Boltzmann transport at a constant relaxation time (r2SCAN's bands fitted to HSE06's, with spin-orbit coupling) predicts that Ba3PbTe4 [Pmmm] (temperature: 600, bands: hse06, doping: 21) has a thermoelectric power for 10²¹ holes/cm³ at 600 K assuming a constant relaxation time of 133 uV/K, a hole conductivity effective mass at p = 10²¹ cm⁻³ and 600 K of 1.14 m_0, a Nv*K* (p = 10²¹ cm⁻³, T = 600 K) of 3.4, a (S²σ)_max for hole doping (CRTA, τ = 10 fs, T = 600 K) of 43.8 μW/(cm K²), a best-axis power factor S²σ at optimal hole doping at 600 K for a relaxation time of 10 fs of 96.2 μW/(cm K²) and a p-type PF_best/PF_worst at 600 K and the optimal doping for the best axis of 7.0. Boltzmann transport at a constant relaxation time (r2SCAN's bands fitted to HSE06's, with spin-orbit coupling) predicts that Li3Hf3Ta2Co5Ge5 [C2] (temperature: 600, bands: hse06, doping: 21) has a thermoelectric power for 10²¹ holes/cm³ at 600 K assuming a constant relaxation time of 192 uV/K, a hole conductivity effective mass at p = 10²¹ cm⁻³ and 600 K of 2.72 m_0, a Nv*K* (p = 10²¹ cm⁻³, T = 600 K) of 2.1, a (S²σ)_max for hole doping (CRTA, τ = 10 fs, T = 600 K) of 38.2 μW/(cm K²), a best-axis power factor S²σ at optimal hole doping at 600 K for a relaxation time of 10 fs of 61.4 μW/(cm K²) and a p-type PF_best/PF_worst at 600 K and the optimal doping for the best axis of 2.5. Boltzmann transport at a constant relaxation time (r2SCAN's bands fitted to HSE06's, with spin-orbit coupling) predicts that cubic zinc peroxide (temperature: 600, bands: hse06, doping: 21) has a thermoelectric power for 10²¹ holes/cm³ at 600 K assuming a constant relaxation time of 151 uV/K, a hole conductivity effective mass at p = 10²¹ cm⁻³ and 600 K of 1.28 m_0, a Nv*K* (p = 10²¹ cm⁻³, T = 600 K) of 3.7, a (S²σ)_max for hole doping (CRTA, τ = 10 fs, T = 600 K) of 50.0 μW/(cm K²), a best-axis power factor S²σ at optimal hole doping at 600 K for a relaxation time of 10 fs of 50.0 μW/(cm K²) and a p-type PF_best/PF_worst at 600 K and the optimal doping for the best axis of 1.0. Boltzmann transport at a constant relaxation time (r2SCAN's bands fitted to HSE06's, with spin-orbit coupling) predicts that KHf2SbS6 [P-31m] (temperature: 600, bands: hse06, doping: 21) has a thermoelectric power for 10²¹ holes/cm³ at 600 K assuming a constant relaxation time of 107 uV/K, a hole conductivity effective mass at p = 10²¹ cm⁻³ and 600 K of 1.22 m_0, a Nv*K* (p = 10²¹ cm⁻³, T = 600 K) of 2.0, a (S²σ)_max for hole doping (CRTA, τ = 10 fs, T = 600 K) of 35.2 μW/(cm K²), a best-axis power factor S²σ at optimal hole doping at 600 K for a relaxation time of 10 fs of 52.6 μW/(cm K²) and a p-type PF_best/PF_worst at 600 K and the optimal doping for the best axis of 83.6.